DFT (r2SCAN) predicts that Zr5N2 (space group C2/c) has a bulk modulus of 153 GPa.
DD-RSH-CAM with spin-orbit coupling predicts that Zn2GeSiN4 (space group P21) has a calculated band gap of 4.80 eV.
DFT (r2SCAN) predicts that the (011) surface of CsLu2CuSe4 (space group Cmcm) has a surface energy of 0.46 J/m².
PBEsol-1/2 on Cl 3p and Tl 6s predicts that Tl3ZnCl5 (space group I4/mcm) (shells: Cl 3p Tl 6s) has an excess of the least direct gap over the band gap in PBEsol-1/2 on Cl 3p and Tl 6s of 0.00 eV.
RPBE predicts that a CoRu7(0001) slab (space group P-6m2) (slab: large) has an adsorption energy of CO by RPBE of -1.668 eV.
hybrid DFT (HSE06) predicts that Ag3NSeO3 (space group R3c) has a calculated band gap of 1.85 eV.
DFT (r2SCAN) predicts that zircon-type ZrSiO4 has a depth of the self-trapped hole's level of 1.26 eV, a hole self-trapping energy of 0.32 eV and a depth of the level of a hole self-trapped on O of 1.26 eV.
DFT (r2SCAN) predicts that Ho3CoSi2 (space group Pnma) has a density of 7.96 g/cm³, an energy above competing phases of 17 meV/atom and a states at Fermi level of 0.53 per eV per atom.